{"formula": "orthorhombic Pt6Cu5As", "sg": "Immm, No. 71", "xc": "r2SCAN", "bulk modulus K [GPa]": 207}